Computed values

BeZnSn2As4 [I-4]; the study of doping limits (r²SCAN, against HSE06's band edges); n-type doping limit below the conduction band minimum: 0.047 eV; VBM-referenced Fermi energy at the hole-doping limit: -0.27 eV
Cd2Nb2O7 [Fd-3m]; the study of doping limits (r²SCAN, against HSE06's band edges); n-type doping limit below the conduction band minimum: 0.17 eV
BeSiSb2 [I-42d]; the study of doping limits (r²SCAN+rVV10, against HSE06's band edges); n-type doping limit below the conduction band minimum: 0.28 eV; VBM-referenced Fermi energy at the hole-doping limit: -0.24 eV
Ag2HgGeTe4 [I-4]; the study of doping limits (r²SCAN, against HSE06's band edges); n-type doping limit below the conduction band minimum: -0.02 eV; VBM-referenced Fermi energy at the hole-doping limit: -0.01 eV
ordered Hg0.25Cd0.75Te [P-43m]; the study of doping limits (r²SCAN+rVV10, against HSE06's band edges); n-type doping limit below the conduction band minimum: -0.17 eV; VBM-referenced Fermi energy at the hole-doping limit: -0.16 eV; lower of the n-type and p-type doping limits: -0.17 eV
Y3Au3Bi4 [I-43d]; the study of doping limits (r²SCAN, against HSE06's band edges); n-type doping limit below the conduction band minimum: -0.13 eV; VBM-referenced Fermi energy at the hole-doping limit: -0.14 eV
kesterite Ag2ZnSnTe4; the study of doping limits (r²SCAN, against HSE06's band edges); n-type doping limit below the conduction band minimum: 0.15 eV; VBM-referenced Fermi energy at the hole-doping limit: -0.10 eV; max(n-type doping limit below CBM, p-type doping limit above VBM): 0.15 eV
Mg2CdTe3 [Cc]; the study of doping limits (r²SCAN+rVV10, against HSE06's band edges); n-type doping limit below the conduction band minimum: 0.20 eV; VBM-referenced Fermi energy at the hole-doping limit: 0.20 eV
MgGeAs2 [I-42d]; the study of doping limits (r²SCAN, against HSE06's band edges); n-type doping limit below the conduction band minimum: 0.10 eV; VBM-referenced Fermi energy at the hole-doping limit: 0.15 eV; max(n-type doping limit below CBM, p-type doping limit above VBM): 0.15 eV
MgCdTeS [R3m]; the study of doping limits (r²SCAN+rVV10, against HSE06's band edges); n-type doping limit below the conduction band minimum: -0.09 eV; VBM-referenced Fermi energy at the hole-doping limit: -0.63 eV
ordered Ge0.5Si0.5S2 [I-4]; the study of doping limits (r²SCAN, against HSE06's band edges); n-type doping limit below the conduction band minimum: 0.375 eV; VBM-referenced Fermi energy at the hole-doping limit: 0.20 eV
SrSnN2 [Pna21]; the study of doping limits (r²SCAN, against HSE06's band edges); n-type doping limit below the conduction band minimum: -0.56 eV; VBM-referenced Fermi energy at the hole-doping limit: 0.94 eV
tetragonal Cu2S; the study of doping limits (r²SCAN, against HSE06's band edges); n-type doping limit below the conduction band minimum: 0.63 eV; VBM-referenced Fermi energy at the hole-doping limit: -0.16 eV; max(n-type doping limit below CBM, p-type doping limit above VBM): 0.63 eV
Ca5ZnO6 [C2/m]; the study of doping limits (r²SCAN, against HSE06's band edges); n-type doping limit below the conduction band minimum: 1.53 eV; VBM-referenced Fermi energy at the hole-doping limit: 0.72 eV
MgBeTe2 [I-42d]; the study of doping limits (r²SCAN, against HSE06's band edges); n-type doping limit below the conduction band minimum: 0.62 eV; VBM-referenced Fermi energy at the hole-doping limit: -0.29 eV
SnIrSe [P21/c]; the study of doping limits (r²SCAN, against HSE06's band edges); n-type doping limit below the conduction band minimum: -0.55 eV; VBM-referenced Fermi energy at the hole-doping limit: -0.33 eV; lower of the n-type and p-type doping limits: -0.55 eV
Ag2CdSiS4 [Pc]; the study of doping limits (r²SCAN, against HSE06's band edges); n-type doping limit below the conduction band minimum: 0.89 eV
SbAsSe3 [Pnma]; the study of doping limits (r²SCAN+rVV10, against HSE06's band edges); n-type doping limit below the conduction band minimum: 0.754 eV; VBM-referenced Fermi energy at the hole-doping limit: 0.27 eV
KCd4Ga5S12 [P1]; the study of doping limits (r²SCAN+rVV10, against HSE06's band edges); n-type doping limit below the conduction band minimum: 0.52 eV; VBM-referenced Fermi energy at the hole-doping limit: 1.51 eV
SrY2Se4 [Pnma]; the study of doping limits (r²SCAN+rVV10, against HSE06's band edges); n-type doping limit below the conduction band minimum: -0.52 eV; VBM-referenced Fermi energy at the hole-doping limit: -0.10 eV
β-GeSe2; the study of doping limits (r²SCAN+rVV10, against HSE06's band edges); n-type doping limit below the conduction band minimum: -0.10 eV; VBM-referenced Fermi energy at the hole-doping limit: 0.01 eV
half-Heusler ScNiSb; the study of doping limits (r²SCAN, against HSE06's band edges); n-type doping limit below the conduction band minimum: -0.839 eV; VBM-referenced Fermi energy at the hole-doping limit: -1.16 eV
CuGaGeTe4 [I-4]; the study of doping limits (r²SCAN+rVV10, against HSE06's band edges); n-type doping limit below the conduction band minimum: 0.17 eV; VBM-referenced Fermi energy at the hole-doping limit: 0.05 eV
CsTmZnTe3 [Cmcm]; the study of doping limits (r²SCAN+rVV10, against HSE06's band edges); n-type doping limit below the conduction band minimum: 0.38 eV; VBM-referenced Fermi energy at the hole-doping limit: -0.50 eV